First-principles data

crystal	space group	case	functional	remark	maximum zone-center phonon frequency (no LO-TO splitting) [cm-1]
SnHgSeTe	R3m	-	LDA	without LO-TO splitting	130
InWO3	Pm-3m	ε_[001] = +0.75%, uniaxial	PET-OMat-S (machine-learned potential)	without LO-TO splitting	501
NiCuAl2	P4/mmm	under biaxial strain of -3% in the (110) plane	MACE-MPA-0 (machine-learned potential)	without LO-TO splitting	375
Al2NP	P3m1	under biaxial strain of -2% in the (11-20) plane	PBE	without LO-TO splitting	658